| Crystal | Space group | Case | Functional | Remark | Result | lab value |
|---|---|---|---|---|---|---|
| zinc-blende BiIn | - | -0.8% biaxial strain in the (110) plane | DFT-LDA | doubtful | electronic DOS in a window of about ±0.2 eV centered on the Fermi energy 0.138 states/eV per atom | - |
| cubic CaTiO3 | Pm-3m | - | DFT (PBE) | - | G_Hill 103.8 GPa; Hill Young's modulus E_H 259.9 GPa; elastic tensor component C11 331.7 GPa; elastic tensor component C12 96.73 GPa; elastic tensor component C44 95.49 GPa | CaTiO3 (perovskite, Pnma): shear modulus = 104 GPa (isotropic aggregate value) |
| WMoN2 | P-3m1 | +3% biaxial strain in the (0001) plane | WC | - | electronic DOS in a window of about ±0.2 eV centered on the Fermi energy 0.459 states/eV per atom; average band velocity magnitude at E_F 6.834 10⁵ m/s | - |
| orthorhombic TaLiO₃ | Cmcm, No. 63 | - | MACE-MPA-0+D3(BJ) (machine-learned potential) | - | energy relative to the R3c phase 229.3 meV per atom | - |
| monoclinic Cd₃S₃O₁₀ | P2₁, No. 4 | - | MACE-MPA-0+D3(BJ) (machine-learned potential) | - | average volume per atom 14 Å^3/atom | - |
| delta-NbN | - | - | PET-MAD-S 1.6 (machine-learned potential) | - | formation enthalpy -1.1 eV/atom | NbN (phase not stated): formation enthalpy = -59 kcal/mol, or -1.28 eV/atom (298 K) |
| rhombohedral ZnGaScO₄ | R3m, No. 160 | - | HSE06 hybrid DFT | - | calculated minimum vertical band gap 4.193 eV | - |
| hexagonal Na3Sb | P63/mmc | -1.2% biaxial strain in the (11-20) plane | DFT (PBEsol) | - | lattice constant a 5.264 angstrom; unit cell dimension c 9.317 angstrom; density ρ 2.809 g cm⁻³; average nearest-neighbour interatomic distance 3.069 angstrom; minimum distance from Na to its nearest neighbors 3.038 angstrom; maximum first-shell bond length around sodium 3.447 angstrom | unstrained Na3Sb (hexagonal, P63/mmc): a = 5.366, c = 9.515 Å, density = 2.67 g/cm³ (calculated from crystal structure) |